Calculated properties

| crystal | space group | method | work function φ [eV] |
|---|---|---|---|
| (103) triclinic Pd13B2 surface | No. 2 | r²SCAN | 5.07 |
| (100) tetragonal Y4GeS3 surface | No. 139 | r²SCAN+rVV10 | 2.78 |